Calculated properties

Calculations on OOH adsorbed on the Ru(0001) surface precovered with 11.8 × 10^14 O atoms/cm² (1.02 nm² surface supercell) with rev-vdW-DF2 (remark: an adsorbed state may be short-lived) yield a shortest bond from adsorbate O to surface Ru of 2.08 Å, a O-O bond length within the adsorbate of 1.50 Å and a O-H bond length within the adsorbate of 0.98 Å.

With r2SCAN+rVV10, we obtain for one Ar atom in amorphous GeSe (at one cell's lowest site, centred 3.36 Å from the nearest atom of the undisturbed glass, closest contact Ar to Se 3.46 Å, at rest) (remark: a learned potential made the glass) a Bader charge of Ar of -0.04 e, a largest displacement of an atom of the glass of 0.20 Å and a strain energy of the glass of 0.02 eV.

Calculations on V migration by the interstitial mechanism in Si2N2O (Cmc21) (path: the lowest for long-range travel along one line, charge +2) with r2SCAN meta-GGA (remark: a rival form or path lies close; not checked against measurements) yield a migration volume (positive if pressure raises the barrier) of 8.3 Å³.

Calculations on interstitial Pd in rutile GeO2 (P42/mnm) with r2SCAN with HSE06 band edges (remark: a lower state may be missing; less sure for a partly filled d or f shell; the host's gap may be too narrow) yield a transition level above valence band (+2/+1) of 2.54 eV, a transition level below conduction band (+2/+1) of 1.21 eV, a transition level above valence band (+1/0) of 2.98 eV and a transition level below conduction band (+1/0) of 0.77 eV.